pyridine adsorbed on Cu(100), with half a layer of Cl in fourfold hollows (c(2×2)), coverage 0.99 per nm², intact by vdW-DF2 (remark: not checked against measurements) => E<sub>ad</sub> (negative values indicate attraction to the surface) -0.34 eV
layered hexagonal (held flat) AlN with Ca on 16.7% of the cation sites and Hf on 16.7% of the cation sites, clamped to the wurtzite phase's (0001) plane at -1% biaxial strain, one quasi-random Al32Ca8Hf8N48 cell by HSE06 on r2SCAN+rVV10 geometries (remark: this method missed its lab check) => theoretical band gap (counting any defect levels) 2.41 eV
substitutional F on the O site in amorphous In-Zn-O (In:Zn = 5:1), mean over sites by HISS (remark: a learned potential made the glass; not checked against measurements; the sites that gave a value needn't be typical; some of the neutral vacancies are shallow in r2SCAN, and may ionise in a larger cell) => Fermi level, counted upwards from the conduction band minimum, at which the ion takes two electrons and parts into a neutral O vacancy and a distant ion (charge +1) 0.87 eV
bare InP(110), reaction MeOH → OMe* + H* (dissociative adsorption), 1.47 nm² cell by r2SCAN+rVV10 (remark: not checked against measurements) => precursor-state adsorption energy before reaction (negative = bound) -1.02 eV, reaction energy ΔE, separated reactants → product -0.48 eV
a-InGaZnO (In:Ga:Zn = 2:3:1), O atom (bonded to 2 In and 1 Ga; 3.96 Å from the defect) at an O vacancy holding one H (charge +1; as H on metal; the missing O was bonded to 1 In and 2 Ga; nearest metals Ga at 1.8 Å, In at 1.9 Å, Ga at 2.8 Å, Ga at 3.3 Å and Ga at 3.4 Å) by HSE06 on r2SCAN geometries (remark: such values missed their lab check; a learned potential made the glass) => ¹⁷O quadrupolar coupling constant C_Q 5.34 MHz
F-Si(100)(2×1) with one Si-F bond on each dimer atom, one impact of a neutral 50 eV Ar atom, incident along the normal, aimed at a point 0.1 Å from the highest Si atom, on a line that passes 0.59 Å from F 1.5 Å above the top and 0.10 Å from Si at the top, slab at 0 K by r2SCAN molecular dynamics (remark: one trajectory, not a mean) => final kinetic energy E<sub>k</sub> of the atoms left behind after a 463 fs simulation 10.31 eV, potential energy change at the end of the simulation (463 fs) 17.80 eV, E<sub>diss</sub> (damping into the surrounding solid, end of the 463 fs run) 20.70 eV
hexagonal lanthanum oxide, silicon in an interstitial position (Si<sub>i</sub>) by G0W0 from r2SCAN + r2SCAN relaxation energies (remark: r2SCAN misplaces the host's 4f levels; a lower state may be missing; an unsure finite-size correction; the host's gap may be too narrow; not converged with the cell's size; not checked against measurements) => (4+/2+) transition level above the valence band 3.68 eV
ordered Hf<sub>0.5</sub>Zr<sub>0.5</sub>O<sub>2</sub> (space group Pc), yttrium–lanthanum complex (YZr–LaHf), polar orthorhombic phase, Hf and Zr in alternate (001) planes, charge -1, spin 1/2, about C1 symmetry, nucleus: Zr with 7 O at 2.04 to 2.22 Å, 3.19 Å from the atom with the most spin by PBEsol on HSE06 geometries (remark: this charge is never the stable one; the defect's images may have set the spin's place; the isotropic part is numerically unsure by about 3 MHz; the isotropic part lacks core polarization) => ⁹¹Zr isotropic hyperfine coupling constant 4.62 MHz
gaseous Ga(EtCp)Me2, name: (ethylcyclopentadienyl)dimethylgallium by G0W0@ωB97X-D3(BJ)//ωB97X-D3(BJ) (remark: not checked against measurements) => E<sub>B</sub> of occupied level 8 (numbered from the HOMO, degenerate levels grouped) 13.8 eV, E<sub>B</sub> of occupied level 9 (numbered from the HOMO, degenerate levels grouped) 14.2 eV, E<sub>B</sub> of occupied level 10 (numbered from the HOMO, degenerate levels grouped) 15.0 eV, E<sub>B</sub> of occupied level 11 (numbered from the HOMO, degenerate levels grouped) 16.5 eV, E<sub>B</sub> of occupied level 12 (numbered from the HOMO, degenerate levels grouped) 17.3 eV, E<sub>B</sub> of occupied level 13 (numbered from the HOMO, degenerate levels grouped) 17.8 eV
alpha-alumina, molybdenum in an interstitial position (Mo<sub>i</sub>), net spin 1 μB at charge +5 and 2 μB at charge +4 by DD-r2SCAN (remark: the same atoms are lower as another defect; an unsure charge correction; such values missed their lab check) => relaxation energy in charge state +5, from the equilibrium geometry of charge state +4 1.14 eV, S<sub>HR</sub> in charge state +5, from the geometry of charge state +4 13, accepting-mode phonon energy ħΩ for charge state +5, along the +5/+4 configuration coordinate 78 meV, relaxation energy in charge state +4, from the equilibrium geometry of charge state +5 1.18 eV, S<sub>HR</sub> in charge state +4, from the geometry of charge state +5 14, accepting-mode phonon energy ħΩ for charge state +4, along the +5/+4 configuration coordinate 79 meV
zb-ZnO:Na,Al with Na on 8.33% and Al on 8.33% of cation sites, stress-free, one quasi-random Zn40Na4Al4O48 cell by r²SCAN (remark: not checked against measurements) => relative energy (wurtzite phase = 0) 0.8 meV per formula unit
non-polar orthorhombic (Pbcn) ZrO2 with Se on 3.12% of the anion sites, stress-free, Zr32O62Se2 cell by r2SCAN+rVV10 => volume/cation 37.42 Å³
S in a subsurface interstitial site below the Al-terminated (110) face of TiAl in the γ phase, indices of the four-atom cell, 1.5 S atoms/nm², most stable site up to 2.15 Å deep by BEEF-vdW on rescaled rev-vdW-DF2 geometries (remark: the same calculation in rev-vdW-DF2 missed its lab check on pure metals; metastable, as a structure with a displaced host atom lies lower) => absorption energy (μ_S = E(H<sub>2</sub>S) − E(H<sub>2</sub>), gas-phase references, exothermic negative) 0.32 eV, E − E(S on surface) 2.43 eV
heavily carbon-doped AlN (P63mc, 6.25% of the aluminum replaced, 3.0×10²¹ dopant atoms/cm³), periodic array of neutral dopants, at the undoped r2SCAN lattice, site symmetry m, no spin-orbit coupling by r²SCAN (remark: not checked against measurements) => shift ΔE of the lowest CBM-derived majority-spin level upon doping -0.338 eV, percentage spectral weight in the lowest-lying majority-spin level of the split conduction band bottom 64 %, 2nd-lowest majority-spin CBM sublevel shift (doped minus undoped) 0.572 eV, percentage spectral weight of the second-lowest split CBM level, majority-spin channel 10 %, change on doping of the energy of the third-lowest level split off the conduction band edge, majority-spin channel 0.800 eV, share of spectral weight in the third-lowest sublevel of the split CBM, majority spin 11 %
gaseous Ta(NtBu)(NH2), name: amido(tert-butylimido)tantalum by binary-encounter-Bethe (BEB) theory on G0W0 levels//ωB97X-D3(BJ) (remark: not checked against measurements) => Maxwell-averaged electron ionisation rate coefficient ⟨σv⟩ at T<sub>e</sub> = 2 eV 2.2e-15 m³/s, Maxwell-averaged electron ionisation rate coefficient ⟨σv⟩ at T<sub>e</sub> = 3 eV 1.1e-14 m³/s, Maxwell-averaged electron ionisation rate coefficient ⟨σv⟩ at T<sub>e</sub> = 5 eV 4.8e-14 m³/s, Maxwell-averaged electron ionisation rate coefficient ⟨σv⟩ at T<sub>e</sub> = 10 eV 2e-13 m³/s
clean (111) surface of iridium, band of the C-H stretch of CH bonded to two C and Ir (2 modes per cell) at the reacting site after the step Pt(MeCp)Me3 → Pt(MeCp)Me2* + Me*, 1.0 nm² cell by r2SCAN+rVV10 (remark: such values missed their lab check in r2SCAN+rVV10; other bonds also changed, which the equation doesn't show; the product may have lower forms) => harmonic wavenumber of the lowest mode in the band 3025 cm-1, harmonic vibrational frequency of the band's highest mode 3036 cm-1
gallium nitride, lithium–boron complex (LiGa–BGa), net spin 1 μB at charge +1 and 0 μB at charge 0, in a metastable form at charge 0 by HISS (remark: the same atoms are lower as another defect; such values missed their lab check) => relaxation energy in charge state +1, from the equilibrium geometry of charge state 0 1.40 eV, S<sub>HR</sub> in charge state +1, from the geometry of charge state 0 55, accepting-mode phonon energy ħΩ for charge state +1, along the +1/0 configuration coordinate 23 meV, relaxation energy in charge state 0, from the equilibrium geometry of charge state +1 1.18 eV, S<sub>HR</sub> in charge state 0, from the geometry of charge state +1 38, accepting-mode phonon energy ħΩ for charge state 0, along the +1/0 configuration coordinate 28 meV
a-InGaZnO (In:Ga:Zn = 3:1:1), O atom (bonded to 1 In and 2 Zn at 1.84 to 2.09 Å), defect-free, quenched sample 5 by LAK on r2SCAN geometries (remark: such values missed their lab check; a learned potential made the glass) => ¹⁷O quadrupolar coupling constant C_Q 3.79 MHz
ruthenium (space group P6<sub>3</sub>/mmc), ordered substitutional alloy with Ni occupying 1/16 of the Ru sites, neutral Ru15Ni cell of symmetry P-6m2, in tension along [0001], other stresses relaxed by RPBE => true tensile stress at 1% strain 4.80 GPa, true tensile stress at 2.5% strain 11.5 GPa, true tensile stress at 5% strain 21.4 GPa, true tensile stress at 7.5% strain 29.4 GPa, true tensile stress at 8.8% strain 32.1 GPa, true tensile stress at 10% strain 33.0 GPa
breaking of the Zr-O bond in a cluster model of ZrO<sub>2</sub>, Zr(OH)F<sub>2</sub>-OZr(OH)<sub>3</sub>, on reaction with F⁻ in the aqueous phase, 3 further explicit waters, etchant at 1 mol/L, an alternative to the lowest path found, a path on which the metal first binds the new group by PBE0-D3(BJ)/SMD//B3LYP-D4 (remark: this method missed its lab check; the metal has fewer neighbors than in many solids, so may react far more easily than its film; the metal may hold too few waters; ωB97M-V's barriers on metals are below measured ones; forms with a further bridge, which can be much lower, were left out) => Gibbs free energy barrier at 25 °C (largest rise from the reactants or any preceding minimum) 58.2 kJ/mol
4H-silicon carbide, iron incorporated on the silicon sublattice (FeSi), on the hexagonal site of Si, net spin 3 μB at charge +1 and 4 μB at charge 0 by r²SCAN (remark: the spin is unsure; a lower electronic state was found; such values missed their lab check) => relaxation energy in charge state +1, from the equilibrium geometry of charge state 0 0.26 eV, S<sub>HR</sub> in charge state +1, from the geometry of charge state 0 4.0, accepting-mode phonon energy ħΩ for charge state +1, along the +1/0 configuration coordinate 53 meV, relaxation energy in charge state 0, from the equilibrium geometry of charge state +1 0.30 eV, S<sub>HR</sub> in charge state 0, from the geometry of charge state +1 4.4, accepting-mode phonon energy ħΩ for charge state 0, along the +1/0 configuration coordinate 59 meV
dissociation of adsorbed SiH<sub>2</sub>I<sub>2</sub> into adsorbed SiH<sub>2</sub>I and adsorbed I on the Si-terminated (10-12) surface of TaSi<sub>2</sub> precovered with 6.5 I per nm², 1.53 nm² cell by r2SCAN+rVV10//rev-vdW-DF2 (remark: the same calculation in rev-vdW-DF2 missed its lab check on clean surfaces' barriers; the surface itself rearranges; an adsorbed state may be short-lived; it may split as it lands; the barrier may be far too high, as the path may not begin at the reactant's lowest pose; the layer rearranges into a higher form than its reference, and a lower one may exist; the search may have missed a lower arrangement of the layer) => E<sub>a</sub> from the adsorbed reactant 2.59 eV
amorphous In-Zn oxide (In:Zn = 2:1), In atom (bonded to 5 O; to 6 O without the defect; 2.48 Å from the defect) at an O vacancy (charge 0; the missing O was bonded to 3 In; nearest metals In at 1.7 Å, In at 2.3 Å, In at 2.5 Å, In at 3.0 Å and In at 3.2 Å) by r²SCAN (remark: such values missed their lab check, which had only other elements; a learned potential made the glass; the structure isn't a minimum in HSE06) => ¹¹⁵In quadrupolar coupling constant C_Q -304 MHz, EFG tensor asymmetry 0.68
Si<sub>3</sub>H<sub>8</sub>* → SiH<sub>3</sub>SiHSiH<sub>3</sub>* + H* on Ru/Si-terminated CsCl-type RuSi(110) with 14.4 Si/nm² preadsorbed, 0.97 nm² cell by rev-vdW-DF2 (remark: not checked against measurements; the surface itself rearranges) => reaction energy E<sub>rxn</sub>, non-interacting separate adsorbates -0.52 eV